Calculated properties

At the r²SCAN+D3(BJ) level, C₄H₅N₃O₂ (P1) (at 6 gigapascals) (remark: doubtful) shows a conduction-band effective mass of 2.14 m_0.
According to DFT (PBEsol), ordered Hg₀.₇₅Zn₀.₂₅Te (R3m) has a calculated energy gap of 0.00 eV.
According to PET-OMat-S (machine-learned potential), MgHg2Be2Te5 (I-4m2) has a volume of 30.2 Å³/atom.
According to PET-MAD-S 1.6 (machine-learned potential), NaCaInF6 (P3) has a volume of 11.5 Å³/atom.
According to DFT (PBEsol), Fe7Sn (I4/mmm) has a total magnetic moment per atom of 1.96 μ_B/atom.
At the r2SCAN meta-GGA level, Ba₂Ag₂O₂Se (Immm) shows a reciprocal of the direction-averaged inverse hole effective mass of 0.963 m_0.
At the SOGGA level, LaCoO₃ (Imma) shows a total magnetic moment per atom of 0.23 μ_B/atom. When LaCoO3 (phase not stated) is measured, the saturation moment per atom is 0.14 μB (film, 10 K, epitaxially strained on LSAT(111)).
According to SevenNet-l3i5+D3(BJ) (machine-learned potential), K2Li2TiSe4 (C222) has a modulus of rigidity (Hill average) of 9.38 GPa, a polycrystalline Young's modulus (Hill) of 24.44 GPa, a Hill-averaged Poisson ratio of 0.303, an isotropic aggregate V_P of 3.162 km s⁻¹, an aggregate shear-wave velocity V_S of 1.680 km s⁻¹ and a θ_D from elastic constants of 190.4 K.
According to SOGGA, V₅P₆ (Cmmm) has a total magnetic moment per atom of 0.09 μ_B/atom.
According to SOGGA, Cs₂CrClBr₅ (I4mm) (under biaxial strain of -2.4% in the (001) plane) has a density of states within about 0.2 eV of the Fermi energy of 0.887 states/eV per atom, a spin polarization near the Fermi level of 80.04 %, a largest on-site spin moment of 2.341 Bohr magnetons, a strain energy of 1.261 meV per atom and a mean biaxial stress (tension positive) of -0.415 GPa.
At the rMS-RPBEl level, IrCuAl2 (Cmme) (-2.4% uniaxial strain along [010], other dimensions held) shows a density of states within about 0.2 eV of the Fermi energy of 0.083 states/eV per atom.
At the SevenNet-l3i5 (machine-learned potential) level, VFeCoGa (F4̄3m) (under uniaxial strain of -0.8% in the [001] direction) shows a strain energy of 0.106 meV per atom and a uniaxial stress (+ tensile, − compressive) of -0.370 GPa.
According to evGW@r²SCAN, K₃In₂Br₅ (I4/mmm) has a calculated energy gap of 3.60 eV.
According to TASK, YAsO₄ (P2₁/c) has a calculated energy gap of 3.43 eV.
At the HSE06 hybrid DFT level, Sc6ZrTiO2 (Cm) shows an enthalpy of formation of -1.18 eV atom⁻¹.
At the HSE06 hybrid DFT level, CoPt₅Zn₄ (P4/mmm) (under biaxial strain of +1% in the (001) plane) shows a calculated energy gap of 0.00 eV.
According to r²SCAN+rVV10, C11b Cr₂Al (under uniaxial strain of +2% in the [100] direction, other dimensions fixed) has a density of states within about 0.2 eV of the Fermi energy of 0.791 states/eV per atom, an average v_F of 2.962 10⁵ m/s, a strain energy of 5.659 meV per atom and a uniaxial stress (+ tensile, − compressive) of 7.131 GPa.
According to DFT (PBEsol), Mn₄RhPt (F4̄3m) (remark: not the ground state) has a calculated energy gap of 0.00 eV.
According to HSE06 hybrid DFT, Li₄Zn₃ (I4/mmm) has a calculated energy gap of 0.00 eV.
At the PBEsol+DMFT level, ZrTaNbSb (I4/mmm) shows a calculated energy gap of 0.00 eV.
At the CHGNet 0.3.0 (machine-learned potential) level, 9R-BaSiO₃ (under biaxial strain of -0.75% in the (0001) plane) shows a volume of 12.1 Å³/atom.
According to HSE06+D3(BJ), W₃NbS₆Te₂ (Imm2) (same cell size and shape as W₃VS₆Te₂) has a calculated energy gap of 0.00 eV.
At the PET-OMat-S (machine-learned potential) level, RhCu₇ (Fm3̄m) shows an enthalpy of formation of 0.00 eV atom⁻¹.
According to r2SCAN meta-GGA, Cd₇S₆Te (R3̄m) has a volume of 21.4 Å³/atom.
According to r2SCAN meta-GGA, C₈H₆N₂O₂S₄ (P1̄) (at 1.5 gigapascals) has a conduction-band effective mass of 0.79 m_0.
At the DFT (PBEsol) level, Nb₈Sn₃AuC₄ (Imm2) shows a density of states within about 0.4 eV of the Fermi energy of 0.498 states/eV per atom.
At the TASK level, W₃S₂Se₂Te₂ (P3m1) shows a conduction-band effective mass of 0.65 m_0.
According to r²SCAN+rVV10, PtN₂ (Pa3̄) (under biaxial strain of -0.5% in the (111) plane) has a calculated smallest valence-to-conduction band gap at the same k-point of 1.915 eV.
At the DFT (PBEsol) level, tetragonal AgGaS₂ (under biaxial strain of -1.6% in the (110) plane) shows a conduction-band effective mass of 0.14 m_0.
At the OFR2 level, Zn₇HgSe₇Te (P3m1) shows a calculated energy gap of 0.35 eV.
According to OFR2, Pt₂Ta₂SSe₇ (P3m1) has a density of states within about 0.4 eV of the Fermi energy of 0.337 states/eV per atom.
According to r2SCAN meta-GGA, MnH12TeO9 (R3) (at 3 GPa) has a total magnetic moment per atom of 0.22 μ_B/atom.